First-principles data

Q: What does TM give for ScTi2Zn6 (space group P6/mmm) (in the ScZr2Zn6 lattice) (remark: doubtful: the cell isn't fully relaxed)?
A: The density of states within about 0.2 eV of the Fermi level is 0.806 states/eV per atom.

Task: estimate the PBEsol result for Y3Ru2In (space group P4/mmm) (under biaxial strain of +2% in the (110) plane).
Answer: lowest optical phonon at the zone centre (negative if imaginary) 57.91 cm⁻¹

Task: estimate the PBE0 result for Ba2La2NaAgS6 (space group Amm2).
Answer: volume 26.9 Å³ per atom

Task: estimate the PBEsol result for MoRu2Ni2 (space group I4mm).
Answer: lowest optical phonon at the zone centre (negative if imaginary) 115.1 cm⁻¹

Task: estimate the SCAN result for LaTaNbCu2 (space group I-4m2) (in the LaTaNbIr2 lattice).
Answer: calculated band gap 0.00 eV

Q: What does PBEsol give for TiTa2Mo (space group P4/mmm) (remark: without LO-TO splitting)?
A: The highest zone-center phonon frequency is 248 cm⁻¹.

Q: What does r²SCAN+SOC give for RuPtAl2 (space group Pmmm)?
A: The volume is 13.7 Å³ per atom.

Q: What does HSE06 give for Ag2GeS3 (space group Cc) (under biaxial strain of +1% in the (010) plane)?
A: The lattice constant a is 6.874 Å, the lattice constant b is 12.31 Å, the lattice constant c is 6.719 Å, the density is 4.658 g/cm³, the mean distance to the nearest neighbour is 2.315 Å and the shortest distance from Ge to its first shell of neighbours is 2.175 Å.
Experimentally, unstrained Ag2GeS3 (orthorhombic, Cmc21) has a density of 4.828 g/cm³ (calculated from lattice parameters, X-ray).